First-principles data

Formula	Space group	System	Functional	Remark	Result
In2Ga2P3As	R3m	+3% biaxial strain in the (0001) plane, other dimensions held	GGA-PBEsol	-	strain-induced change in total energy 19.30 meV atom⁻¹; mean in-plane normal stress in the tension-positive convention 4.248 GPa
FeCo2	R3m	-1.5% biaxial strain in the (10-10) plane	GGA-PBEsol	doubtful	strain-induced change in total energy 5.908 meV atom⁻¹
orthorhombic ordered Zr₀.₅Ti₀.₅Cu	Amm2, #38	+0.8% (100) biaxial strain	EAM (force field)	doubtful: it relaxed to a cell whose proportions differ from the given one's by over 8%	strain-induced change in total energy 1.075 meV atom⁻¹; mean in-plane normal stress in the tension-positive convention 1.364 GPa
lead(II) oxide (PbO)	-	atomically thin sheet, uniaxial ε = +2% along the shortest lattice translation	LAK	doubtful: the cell isn't fully relaxed	strain-induced change in total energy 0.205 meV atom⁻¹; 2D uniaxial stress σ (positive in tension) 0.030 N/m
Hg2SSe	P3m1	+2.4% biaxial strain in the (0001) plane	Stillinger-Weber (force field)	-	strain-induced change in total energy 9.131 meV atom⁻¹; mean in-plane normal stress in the tension-positive convention 2.253 GPa
perovskite MgGeO3	Pnma	-1.5% uniaxial strain along [001]	rigid-ion Morse (force field)	-	strain-induced change in total energy 2.112 meV atom⁻¹; uniaxial stress (tension positive) -4.823 GPa
tetragonal ordered In₀.₅Al₀.₅P	P4̄m2, #115	+0.5% [001] uniaxial strain	SevenNet-0 (machine-learned potential)	-	strain-induced change in total energy 0.122 meV atom⁻¹; uniaxial stress (tension positive) 0.331 GPa
B3 zinc oxide	-	+0.8% [111] uniaxial strain	GGA-PBE	-	strain-induced change in total energy 0.289 meV atom⁻¹; uniaxial stress (tension positive) 1.369 GPa
orthorhombic ordered Zr₀.₇₅Hf₀.₂₅O₂	Pmm2, #25	+2% [001] uniaxial strain	GGA-PBEsol	-	strain-induced change in total energy 3.561 meV atom⁻¹; uniaxial stress (tension positive) 5.497 GPa
orthorhombic Mn₃AuZn₂	Cmmm, #65	-0.8% [001] uniaxial strain	MACE-MPA-0 (machine-learned potential)	-	strain-induced change in total energy 0.163 meV atom⁻¹; uniaxial stress (tension positive) -0.429 GPa
orthorhombic ordered InTe₀.₅S₀.₅	Fmmm, #69	under +2.4% shear between [100] and [010]	GGA-PBE	-	strain-induced change in total energy 0.416 meV atom⁻¹; shear stress τ 0.176 GPa
high quartz (silica)	-	under +3.6% shear between [0001] and [112̄0]	vdW-DF2	-	strain-induced change in total energy 0.438 meV atom⁻¹; shear stress τ 0.643 GPa
Mg2ZnO3	P-6m2	+0.5% biaxial strain in the (0001) plane	rigid-ion Morse (force field)	-	strain-induced change in total energy 0.460 meV atom⁻¹; mean in-plane normal stress in the tension-positive convention 1.308 GPa
GeSiO4	C2221	-1% uniaxial strain along [001]	PET-OMat-S (machine-learned potential)	-	strain-induced change in total energy 0.202 meV atom⁻¹; uniaxial stress (tension positive) -0.400 GPa
triclinic Y₆NiI₁₀	P1̄, #2	+1.5% [001] uniaxial strain	PET-OMat-S (machine-learned potential)	-	strain-induced change in total energy 0.787 meV atom⁻¹; uniaxial stress (tension positive) 0.408 GPa
monoclinic CSi₉	Cm, #8	ε = -3.6% along [001], all other strain components zero	Tersoff (force field)	-	strain-induced change in total energy 16.86 meV atom⁻¹; uniaxial stress (tension positive) -8.742 GPa
Mg3PAs	Cmme	+1.2% uniaxial strain along [001]	GGA-PBEsol	-	strain-induced change in total energy 0.851 meV atom⁻¹; uniaxial stress (tension positive) 1.034 GPa
tetragonal ordered Zn₀.₅Cd₀.₅Te	P4̄m2, #115	+3.6% (001) biaxial strain	LDA	-	strain-induced change in total energy 12.04 meV atom⁻¹; mean in-plane normal stress in the tension-positive convention 1.806 GPa
rhombohedral manganese selenide (MnSe)	R3̄m, #166	-2% (0001) biaxial strain	MACE-MPA-0 (machine-learned potential)	-	strain-induced change in total energy 4.796 meV atom⁻¹; mean in-plane normal stress in the tension-positive convention -1.923 GPa
Fe5Co6Pt	Pmmm	+5.4% shear strain between [100] and [001]	EAM (force field)	-	strain-induced change in total energy 13.55 meV atom⁻¹; shear stress τ 7.064 GPa
monoclinic ordered W₀.₂₅Mo₀.₇₅N	C2/m, #12	+1.5% [010] uniaxial strain	PET-OMat-S (machine-learned potential)	-	strain-induced change in total energy 2.804 meV atom⁻¹; uniaxial stress (tension positive) 5.894 GPa
tetragonal Pb₂NbTiO₆	P4/mmm, #123	+2.4% (110) biaxial strain	PET-OMat-S (machine-learned potential)	-	strain-induced change in total energy 12.27 meV atom⁻¹; mean in-plane normal stress in the tension-positive convention 6.029 GPa
CdI2-type magnesium iodide	P3̄m1, #164	+2% (0001) biaxial strain	CHGNet 0.3.0+D3(BJ) (machine-learned potential)	-	strain-induced change in total energy 2.437 meV atom⁻¹; mean in-plane normal stress in the tension-positive convention 0.564 GPa
β-lithium nitride	P6₃/mmc, #194	+0.75% (101̄0) biaxial strain	MACE-MPA-0 (machine-learned potential)	-	strain-induced change in total energy 0.461 meV atom⁻¹; mean in-plane normal stress in the tension-positive convention 1.117 GPa